Simulation summary

Compound  Symmetry  System  Theory  Remark  Result
monoclinic Lu2Ge2O7  C2/m, no. 12  -  GGA-PBEsol  -  electron band mass 0.40 m0
(100)-oriented tetragonal K2NaTiOF5 surface  I4mm, no. 107  8.8 Å film  r²SCAN  -  γ_surf 0.46 J/m^2
(10-11)-oriented rhombohedral Zr5C4 surface  R-3m, no. 166  11.5 Å film  HSE  doubtful: it includes the strain energy of another functional's geometry  γ_surf 3.29 J/m^2
Ca2Pd9Bi  P4/mmm  neutral Pd vacancy (site 3 of 4), 24-atom cell  HISS  -  DOS near EF (about ±0.4 eV) 0.246 states/eV per atom
tetragonal MgCdZn2Te4  I-42m, no. 121  As substituting for Te, 1 in 16  r²SCAN+D4  -  calculated largest energy gap near the Fermi level 1.742 eV; calculated gap between the highest occupied and lowest unoccupied levels 0.000 eV
tetragonal MnIr3  I4/mmm, no. 139  -  HSE  -  maximum spin magnetic moment on a single atom 4.080 μB
cubic K2MnCl6  Fm-3m, no. 225  Se substituting for Cl, 1 in 24  RS-DDH  -  net spin magnetization integrated over the cell 13 μB; maximum spin magnetic moment on a single atom 3.349 μB
trigonal TaMoSe2Te2  P3m1, no. 156  neutral Mo vacancy (next to 6 Te), 36-atom cell  SCAN+rVV10  doubtful  net spin magnetization integrated over the cell 4.58 μB; maximum spin magnetic moment on a single atom 0.547 μB
(110)-oriented tetragonal TiRu2Ni3Al4 surface  P4mm, no. 99  4.2 Å film  r²SCAN  -  γ_surf 2.06 J/m^2
hexagonal PbCdSe2  P63mc, no. 186  -  rev-vdW-DF2  doubtful: it includes the strain energy of another functional's geometry  formation energy -0.47 eV atom⁻¹
(010)-oriented monoclinic K2PbSeTe surface  P21/m, no. 11  6.8 Å film  HSE  -  IP 4.26 eV
CaH2F4  Fddd  (010) surface, 5.0 Å film  GGA-PBEsol  -  IP 8.99 eV